Calculated properties

oxygen vacancy (V_O) close to the interface between amorphous La2O3 and amorphous SiO2, 5.8 Å into the amorphous SiO2 from interface 2, at a site bonded to 2 Si
functional: TASK
remark: one site in one model; a metastable level in HSE06; includes a wider rearrangement of the stack; not converged with the cell's size; an unsure charge correction; the same calculation in HSE06 missed its lab check
trap energy ET − EV for the +2/+1 transition, with respect to the a-La2O3 valence band: 4.23 eV